Computed values

The vacancy-cobalt pair (v_{Ag}–Co_{Ag}) in fcc silver (in the lowest-lying minimum on its diffusion path) was studied in RPBE (remark: a rival form or path lies close; the same calculation in PBEsol missed its lab check), where its isotropic principal value of the elastic dipole (positive if it expands the crystal) equals -4.9 eV.
the Ge–Si oxidation reaction between HO2⁻ and the GeH(GeH3)2–SiH3 molecular cluster model of SiGe in aqueous solution (3 additional explicit water molecules, 1 M etchant, stepwise oxidation) was studied in ωB97M-V/SMD//B3LYP-D4 (remark: this method missed its lab check; ωB97M-V's barriers for Ge and SiGe are far above those from measured etch rates), where its gas-phase electronic part of the Gibbs energy barrier at 25 °C equals -115.6 kJ/mol, its continuum solvation part of the Gibbs energy barrier at 25 °C equals 106.4 kJ/mol, its zero-point part of the Gibbs energy barrier at 25 °C equals 3.9 kJ/mol, its thermal enthalpy part of the Gibbs energy barrier at 25 °C equals 1.6 kJ/mol and its entropic (-TΔS) part of the Gibbs energy barrier at 25 °C equals 49.6 kJ/mol.
Within r²SCAN, a Zn atom (bonded to 4 O; 3.79 Å from the defect) at an O vacancy (charge +2; the missing O was bonded to 1 In and 2 Ga; nearest metals In at 2.2 Å, Ga at 3.0 Å, Ga at 3.0 Å, Zn at 3.1 Å and Ga at 3.4 Å) in non-crystalline In–Ga–Zn oxide with [In]:[Ga]:[Zn] = 1:1:2 (remark: such values missed their lab check; a learned potential made the glass) is found to have a quadrupole coupling C_Q of ⁶⁷Zn of -24.8 MHz and a field-gradient asymmetry η of 0.45.
Within PW6B95-D3(BJ)//ωB97X-D3(BJ), CuCl + CH3 → Cu + CH3Cl (abstraction, gas phase) (remark: the same calculation in ωB97M-V missed its lab check on activation energies) is found to have an activation enthalpy at 298 K (from separated reactants, doublet path) of 24.6 kJ/mol.
the gas-phase dissociation RuCp(allyl)(CO)⁻ (rearranged) → Ru(allyl)(CO) + Cp⁻ was studied in ωB97M-V//ωB97X-D3(BJ) (remark: not checked against measurements; the ion is at best metastable), where its dissociation energy at 0 K equals 2.40 eV.
CH3 on the Si-terminated (10-12) surface of NbSi2 was studied in detailed balance with unit sticking on r2SCAN+rVV10//rev-vdW-DF2 (remark: the same calculation in rev-vdW-DF2 missed its lab check on binding energies), where its log10 of the desorption rate constant in s⁻¹ (200 °C) equals -9.0, its log10 of the desorption rate constant in s⁻¹ (300 °C) equals -4.5 and its log10 of the desorption rate constant in s⁻¹ (400 °C) equals -1.4.
the hydrolysis of the Si–C bond of Si(CH3)2(OH)-CH3 (a low-k organosilicate cluster model) in aqueous solution (3 further explicit waters, in pure water, dissociative path) was studied in ωB97M-V/SMD//B3LYP-D4 (remark: this method missed its lab check; no saddle was found, so a constrained structure stands in for it), where its electronic energy of the second transition state relative to the separated reactants (Si-O forms and 3 H transfers) equals 89.9 kJ/mol.
adsorbed cyclo[C(CH2CH3)(SiI3)CHCHCHCH] on the Si-terminated NiSi2(111) surface was studied in detailed balance with unit sticking on rev-vdW-DF2 (remark: this method missed its lab check on binding energies), where its log10 of the desorption rate constant in s⁻¹ (200 °C) equals 8.9, its log10 of the desorption rate constant in s⁻¹ (300 °C) equals 10.8 and its log10 of the desorption rate constant in s⁻¹ (400 °C) equals 12.1.
Within DD-PBE0, N on O's site in amorphous Ga-Zn oxide (Ga:Zn = 1:2) (at an O site originally bonded to Ga at 1.87 Å, Zn at 1.99 Å, Zn at 2.20 Å, Zn at 2.21 Å) (remark: a learned potential made the glass; not checked against measurements, and a related check on crystals missed; one site in one model) is found to have a transition level below conduction band (+1/-1) of 1.95 eV and a transition level above valence band (+1/-1) of 1.83 eV.
Within HSE, a threefold-coordinated Si atom with one dangling bond and three Si neighbours, near the interface between Si2N2O and Si(001) (1.0 Å into the Si from interface 2, total charge 0, reaction: Si• + HF → Si-F + H) (remark: one path at one site in one model; a route with other bond changes is lower; the released atom ends up bonded, not free; an end point may not be fully relaxed; not checked against measurements) is found to have an energy of the transition state relative to the neutral dangling bond alone and HF in the gas of 1.56 eV.
Within rev-vdW-DF2//r2SCAN+rVV10, the reaction Si3H8(g) → SiH(SiH3)2* + H* (dissociative adsorption) at two top atoms that surface each other across a trough (bare Si and bare Si) on otherwise H-covered Si(110) (1.25 nm² cell) (remark: not checked against measurements) is found to have an adsorption energy before reaction (negative if bound) of -0.54 eV and a reaction energy (from the separated reactants to the product) of -2.58 eV.
a free-standing (01-11) film of 6 cation layers cut from hexagonal (P-3m1) La2O3 (indexed on a 3.9 × 3.9 × 6.1 Å cell, 2×1 cell, with 1 NH3 taken up on each face per 55 Å² cell) was studied in PBEsol on r2SCAN+rVV10 geometries (remark: not checked against measurements; sensitive to the arrangement of H), where its magnitude of the difference between its faces' vacuum levels equals 0.00 eV.
the gas-phase reaction Ru(C2H5)Cp(CO)2 + HOSiH2OSiH2OH → Ru(OSiH2OSiH2OH)Cp(CO)2 + C2H6 (second reactant: a molecular model of a pair of neighbouring silanols; surface modeled: silica) was studied in ωB97M-V//ωB97X-D3(BJ) (remark: not checked against measurements; a proton relay through the neighboring OH wasn't searched, and can be far lower; a lower saddle may exist), where its transition-state enthalpy at 298 K (relative to the separated reactants, singlet path, step 2 of 2) equals 125.7 kJ/mol.
Within rev-vdW-DF2, AlBr2I on the Al-terminated (110) surface of Al3Ta (remark: this method missed its lab check on binding energies) is found to have a harmonic free energy of adsorption at 10 Pa (200 °C) of -1.16 eV, a harmonic free energy of adsorption at 10 Pa (300 °C) of -0.89 eV and a harmonic free energy of adsorption at 10 Pa (400 °C) of -0.62 eV.
Within LAK on r2SCAN geometries, an O atom (bonded to 2 Ga and 1 Zn; 2.82 Å from the defect) at interstitial H (charge +1; as a hydroxyl; nearest metals Ga at 2.4 Å, Zn at 2.5 Å, Zn at 2.7 Å, Zn at 2.7 Å and Zn at 3.2 Å) in amorphous InGaZnO4 of low density (4.75 g/cm³) (remark: such values missed their lab check; a learned potential made the glass) is found to have a quadrupole coupling C_Q of ¹⁷O of 4.68 MHz.
the fcc Ir(111) / about 5 Å of melt-quenched TiN / fcc Ir(111) junction (the lowest in energy of 3 small samples, listed from the bottom up, close-packed rows parallel, the two leads aligned) was studied in GGA-PBEsol (remark: the same calculation in r2SCAN missed its lab check; a learned potential made the glass; the film has reacted with the leads), where its rigid work of separation (at the weakest rigid cut) equals 4.59 J/m², its relaxed work of separation (at the weakest rigid cut) equals 4.32 J/m², its rigid work of separation (between the lower Ir and the TiN) equals 4.69 J/m² and its rigid work of separation (between the TiN and the upper Ir) equals 4.74 J/m².